Computed values

Crystal, Space group, Functional, Remark, Result
rhombohedral zirconium chloronitride (ZrNCl), "R-3m, #166", "r²SCAN+D4 with independent particles and r²SCAN+D4's gap, where absorption reaches 1 per μm", "by direct transitions alone, 1.03 eV above the indirect gap", optical absorption edge taken at α = 1 μm⁻¹ 3.11 eV
KCuAl2Te4, Ama2, r²SCAN+rVV10, -, density ρ 4.42 g/cm3; E_compound − E_competing phases 56 meV per atom; cohesive energy 3.44 eV atom⁻¹